Simulation summary

orthorhombic Sc3RhGaAl2Sn2 (Amm2, No. 38), (010) facet, 17.9 Å thick by r2SCAN+rVV10 → surface energy 1.25 J/m2
cubic dinickel boride (Fm-3m, No. 225), neutral Ni vacancy, 24-atom host supercell, B-rich regime by DFT-r2SCAN → defect formation energy 1.27 eV
Cd2HgSeTe2 (Cm) by PET-OMAD-S (machine-learned potential) → volume 32.3 Å³/atom
tetragonal MgHgSe2 (I-42d, No. 122), (110) facet, 8.5 Å thick by HSE12 → computed band gap 2.64 eV
CdHg3SeTe3 (R3m), Bi substituting for Te, 1 in 12 by DFT-HSE06 (remark: doubtful) → computed gap between filled and empty levels 0.000 eV
tetragonal VRh3Ga2 (P4/mmm, No. 123), (110) facet, 6.0 Å thick by HSE12s (remark: doubtful: it includes the strain energy of another functional's geometry) → surface energy 1.90 J/m2
orthorhombic Ti6WIr5 (Cmmm, No. 65), (010) facet, 6.4 Å thick by DFT-PBEsol → work function 4.54 eV
cubic LaScAl2 (Fm-3m, No. 225), neutral Sc-on-La antisite defect, 64 atoms per supercell by r2SCAN-L → density of states within about 0.4 eV of the Fermi level 0.527 states/eV per atom